Calculated properties

r²SCAN gives Mn<sub>3</sub>SnN (manganese tin nitride) [Cmcm, No. 63] (remark: doubtful: it relaxed to a cell whose proportions differ from the given one's by over 8%) a longitudinal speed of sound in a polycrystal of 3.944 km/s, a transverse speed of sound in a polycrystal of 2.518 km/s and an elastic Debye temperature of 338.9 K.

r²SCAN gives YCo<sub>2</sub>P<sub>2</sub> (yttrium cobalt phosphide) [I4/mmm, No. 139] a longitudinal speed of sound in a polycrystal of 6.830 km/s, a transverse speed of sound in a polycrystal of 4.139 km/s and an elastic Debye temperature of 568.4 K.